First-principles data

When Ca3As4 [Fdd2, #43] (gap: G0W0, wavelength: 589, thickness: 500) is calculated with an independent-particle absorption spectrum (r2SCAN, shifted to G0W0's gap), the computed offset of the absorption edge above Eg is 0.40 eV, the 589 nm refractive index is 3.84 and the birefringence (λ = 589 nm) is 1.120.
We ran r2SCAN+rVV10 on Rb2K2Nb4V2O17 [P-3m1] and found that its total magnetic moment per atom is 0.0 Bohr magnetons per atom.
We ran GGA-PBE on orthorhombic Sb2S3 and found that its density ρ is 4.24 g/cm³, its energy above the convex hull of competing phases is -60 meV per atom and its E_coh per atom is 3.18 eV atom⁻¹. In experiments on it, the density is 4.6 g/cm³ (orthorhombic) and the cohesive energy is 3.12 eV per atom (heats of formation).
We ran GGA-PBE on TaV2Co3Sb3 [Imm2, #44] and found that its formation enthalpy is -0.2 eV atom⁻¹.
When Th7Fe3 [P63mc] (compare: elements) is calculated with DFT-LDA, the volume V calculated within the local density approximation (LDA) is 23.30 Å³ per atom, the LDA formation energy is -0.131 eV atom⁻¹ and the largest magnetic moment on any atom from DFT-LDA is 0.00 μB.
When RbLiSb2O6 [P-31m] is calculated with r2SCAN+rVV10, the bulk elastic modulus is 60 GPa.
We ran r²SCAN on V3Be [Pm-3n, #223] and found that its density ρ is 5.49 g/cm³, its energy above the convex hull of competing phases is 67 meV per atom, its E_coh per atom is 4.48 eV atom⁻¹ and its DOS(EF) is 0.88 per eV per atom.
When LiBF4 [P3_121, #152] is calculated with r²SCAN, the bulk elastic modulus is 11 GPa.
When TbPd2AgIn2 [P-3m1] is calculated with GGA-PBE, the density ρ is 9.64 g/cm³, the energy above the convex hull of competing phases is 43 meV per atom and the DOS(EF) is 0.45 per eV per atom.
When sulvanite Cu3VS4 [P-43m, #215] is calculated with HSE06, on the structure from r2SCAN+rVV10, the optical dielectric constant ε∞ calculated with HSE06 is 6.12.
We ran r²SCAN on MnCoSb2 [P-3m1] and found that its density ρ is 7.81 g/cm³, its energy above the convex hull of competing phases is 8 meV per atom, its E_coh per atom is 3.44 eV atom⁻¹ and its DOS(EF) is 0.32 per eV per atom.
When CsPb2Br5 [Cmmm, #65] is calculated with r2SCAN+rVV10, the density ρ is 5.13 g/cm³, the energy above the convex hull of competing phases is 67 meV per atom and the E_coh per atom is 3.08 eV atom⁻¹.